* NbC (Fm-3m), Na diffusing interstitially: RPBE on r2SCAN geometries (remark: not checked against measurements; the ideal crystal is unstable in this method) energy of the true interstitial relative to the lowest-energy configuration, in which it occupies a host site 0.91 eV